DFT results

With r2SCAN, we obtain for MgRuAl4 (space group Pmma) a colour CIELAB (L*) of 81, a colour CIELAB (a*) of -1, a colour CIELAB (b*) of 1 and a colour CIELAB (C*) of 1. Calculations on orthorhombic Au2PdBa6 (space group No. 58) with r2SCAN yield a volume of 48.0 Å³ per atom. Calculations on tetragonal AuPd4Ca5 (space group No. 123) with r2SCAN yield a reflectance (450 nm) of 51 %, a reflectance (550 nm) of 60 %, a reflectance (633 nm) of 74 % and a reflectance (650 nm) of 76 %. With r2SCAN, we obtain for B2 RuPu a states at the Fermi level of 1.53 per eV per atom. Calculations on rhombohedral Al3AgTi2 (space group No. 166) with r2SCAN yield a shear modulus of 81.8 GPa, a Young's modulus of 200 GPa, a Poisson ratio of 0.22, a density of 4.85 g/cm³, a hydrostatic bulk modulus of 120 GPa and a universal anisotropy index of 0.04. With r²SCAN+U, we obtain for triclinic IrNiSr2O6 (space group No. 1) an elastic constant (C11) of 247 GPa, an elastic constant (C12) of 95.2 GPa, an elastic constant (C13) of 100 GPa, an elastic constant (C22) of 250 GPa, an elastic constant (C23) of 111 GPa and an elastic constant (C33) of 250 GPa. With r2SCAN, we obtain for hexagonal Ga2Pd3Ba (space group No. 191) a nearest neighbours (Pd–Ga) of 2.59 Å and a nearest neighbours (Ba–Ga) of 3.36 Å. With r²SCAN+rVV10, we obtain for tetragonal AlMgAg2Se4 (space group No. 82) a volume of 25.1 Å³ per atom. Calculations on SnSb4Se7 (space group P-3m1) with r²SCAN+rVV10 yield a mean Bader charge (Sn) of 0.93 e, a mean Bader charge (Sb) of 0.98 e and a mean Bader charge (Se) of -0.69 e. Calculations on monoclinic Al2Ca3N4 (space group No. 12) with r²SCAN shifted to the HSE06 gap yield a calculated onset above band gap of 0.29 eV, an onset of direct absorption at 10 per μm of 3.73 eV, a direct absorption at 589 nm of 0.00 per μm and an efficiency of an ideal solar cell 0.5 μm thick by direct absorption of 8.3 %. With r²SCAN+U, we obtain for Mg30NiFeO32 (space group P4/mmm) a formation energy of -2.94 eV per atom. With r²SCAN+rVV10, we obtain for Ca2SbBr (space group C2/c) a hole mass (at 9° from [101]) of 0.32 m_e, a hole mass (along b) of 1.0 m_e and a hole mass (along [10−1]) of 1.6 m_e. Calculations on hexagonal AuTi4SiN2 (space group No. 187) with r2SCAN yield an electrons per atom (filled shells, Ti 3d) of 2.8, a band centre from the Fermi level (filled shells, Ti 3d) of -2.87 eV, an electrons per atom (filled shells, Au 5d) of 9.6, a band centre from the Fermi level (filled shells, Au 5d) of -5.02 eV, an electrons per atom (filled shells, Si 3p) of 2.9 and a band centre from the Fermi level (filled shells, Si 3p) of -3.82 eV. With r2SCAN, we obtain for monoclinic LuO2H (space group No. 11) a volume of 10.3 Å³ per atom. Calculations on monoclinic Mn2CoO6 (space group No. 12) with HSE06 yield a calculated band gap of 2.55 eV. Calculations on NaMgIn2Cl5 (space group Cmc21) with r²SCAN+rVV10 yield a volume of 26.4 Å³ per atom. Calculations on monoclinic Be2(PO4)(OH)·2H2O (space group No. 14) with r²SCAN+rVV10 yield a mean Bader basin volume (Be) of 1.4 Å³, a mean Bader basin volume (H) of 1.7 Å³, a mean Bader basin volume (P) of 2.7 Å³ and a mean Bader basin volume (O) of 16.7 Å³. With r2SCAN, we obtain for orthorhombic Au3Pd2Sr3 (space group No. 63) a mean Bader basin volume (Sr) of 19.7 Å³, a mean Bader basin volume (Pd) of 26.8 Å³ and a mean Bader basin volume (Au) of 31.6 Å³. Calculations on tetragonal YLaF6 (space group No. 84) with r2SCAN yield a hole mass (in the ab plane) of 12 m_e and a hole mass (along c) of 2.3 m_e. Calculations on monoclinic MgSb2F8 (space group No. 12) with r²SCAN+SOC yield a valence spin splitting of 0.00 meV, a valence spin splitting coefficient α of 0.00 eV Å, a conduction spin splitting of 0.00 meV and a conduction spin splitting coefficient α of 0.00 eV Å. Calculations on ZnPt2AuO6 (space group Cmmm) with r2SCAN yield an electrons per atom (filled shells, Zn 3d) of 10, a band centre from the Fermi level (filled shells, Zn 3d) of -6.60 eV, an electrons per atom (filled shells, Pt 5d) of 7.8, a band centre from the Fermi level (filled shells, Pt 5d) of -4.76 eV, an electrons per atom (filled shells, Au 5d) of 8.8 and a band centre from the Fermi level (filled shells, Au 5d) of -5.94 eV. With r2SCAN, we obtain for triclinic PuAgAc2O8 (space group No. 2) a magnetic moment of 0.08 μB per atom. With r²SCAN+rVV10, we obtain for rhombohedral BiAgY4S8 (space group No. 160) a calculated band gap of 2.31 eV. Calculations on hexagonal Ti4GeC2Bi (space group No. 187) with r2SCAN yield a plasma frequency of 4.94 eV, a rms Fermi velocity of 4.95 ×10⁵ m/s, a resistivity times mean free path of 10.7 ×10⁻¹⁶ Ω m², a lowest plasma frequency of 2.24 eV, a highest plasma frequency of 5.84 eV and a resistivity times mean free path along best axis of 7.80 ×10⁻¹⁶ Ω m².